formula	symmetry	functional	result
IBr<sub>3</sub>	P-1	HSE06+D3	longest distance from Br to its first shell of neighbours 3.817 Å
SmNi₂P₂	Fmmm, No. 69	r2SCAN meta-GGA	formation energy -1.0 eV/atom
Sc<sub>3</sub>CuO	Pm-3m	r2SCAN meta-GGA	calculated band gap 0.0 eV
BaPdSi3	Fmm2	DFT-LDA	density of states within about 0.4 eV of the Fermi level 0.340 states/eV per atom